fcc Ni, vacancy-assisted diffusion of substitutional Ga on Ni sites, path: the lowest for long-range travel by RPBE -> migration barrier 1.14 eV
WSi2 (tungsten silicide) (I4/mmm, no. 139), diffusion of interstitial Ga by PBEsol on r²SCAN geometries (remark: not checked against measurements; a lower, disordered structure isn't counted) -> migration barrier (within the (001) plane) 0.46 eV, migration barrier (in all three dimensions) 2.96 eV
Ti2CN (I41/amd, no. 141), vacancy-assisted diffusion of substitutional Re on Ti sites, an ordered alloy by RPBE on r²SCAN geometries (remark: not checked against measurements; activation energies built on it missed their lab check) -> migration barrier (along [100]) 4.16 eV, upper bound on the migration barrier (in all three dimensions) 4.63 eV, top of the highest hop in which the guest moves (above the lowest guest-vacancy pair) 4.16 eV
diffusion of the interstitial C along the coincidence interface of tetragonal MoSi2(110) with β-Si3N4(0001), matched at 3:1 surface cells, rotated by 29.9°, Si3N4 strained by 3.1% and 2.8% by PBEsol (remark: the same calculation in r2SCAN missed its lab check; an idealized interface) -> migration barrier (along [-111]) 2.80 eV, migration barrier (in the plane, perpendicular to [-111]) 2.76 eV, migration barrier in the easiest direction minus the bulk's 2.36 eV, migration barrier in the easiest direction minus the bulk's, plus the segregation energy -1.99 eV
RhSi (Pnma), Cd migration by the vacancy mechanism, on Si's site, paired with a vacancy of Si, axes b < a < c by optB86b-vdW on r²SCAN geometries (remark: not checked against measurements; activation energies built on it missed their lab check) -> migration barrier (along [010]) 1.11 eV, upper bound on the migration barrier (in all three dimensions) 2.25 eV, top of the highest hop in which the guest moves (above the lowest guest-vacancy pair) 0.46 eV
TiC (titanium carbide) (Fm-3m, no. 225), diffusion of interstitial Ga by RPBE on r²SCAN geometries (remark: not checked against measurements) -> migration barrier (in all three dimensions) 3.10 eV, solution energy at the highest saddle (against bulk Ga) 8.97 eV, energy of the true interstitial above the lowest form, where it takes a host atom's site 1.28 eV, migration barrier as a true interstitial, never resting on a host atom's site 1.82 eV
diffusion of the interstitial H in bulk RuAl by PBEsol (remark: the same calculation in r2SCAN missed its lab check) -> migration barrier 0.19 eV
the Pt vacancy on Si-terminated I4/mmm Pt2Si(110), ideal cut, lowest-energy termination by r2SCAN (remark: this method missed its lab check on pure metals' adatoms) -> migration barrier (along [-110]) 0.93 eV, activation energy of diffusion, formation plus migration (along [-110], stoichiometric crystal at 300 °C) 1.40 eV
TiSi (Pnma), Fe migration by the interstitial mechanism, axes b < c < a by RPBE on r²SCAN geometries (remark: not checked against measurements) -> migration barrier (along [010]) 1.56 eV, migration barrier (in all three dimensions) 1.98 eV, solution energy at the highest saddle (against bulk Fe) 3.61 eV
MoC (molybdenum carbide) (P-6m2, no. 187), vacancy-assisted Pt migration, on C's site, paired with a vacancy of C by r2SCAN (remark: not checked against measurements; an upper bound; activation energies built on it missed their lab check) -> migration barrier (within the (001) plane) 3.27 eV, upper bound on the migration barrier (in all three dimensions) 4.37 eV, top of the highest hop in which the guest moves (above the lowest guest-vacancy pair) 1.67 eV
OsAl intermetallic (Pm-3m, no. 221), vacancy-assisted Pt migration, on Os's site, paired with a vacancy of Os by r2SCAN (remark: not checked against measurements; an upper bound; activation energies built on it missed their lab check) -> migration barrier (in all three dimensions) 3.10 eV, top of the highest hop in which the guest moves (above the lowest guest-vacancy pair) 2.69 eV
rutile SnO2 (P42/mnm, no. 136), diffusion of interstitial Pt, path: the lowest for long-range travel along one line, charge +2 by PBEsol (remark: not checked against measurements) -> migration barrier 1.11 eV, migration volume (positive if pressure raises the barrier) -0.7 Å³, slope of the migration barrier with tensile biaxial strain in the (001) plane -15 meV/%, slope of the migration barrier with tensile strain under uniaxial stress along [100] -3 meV/%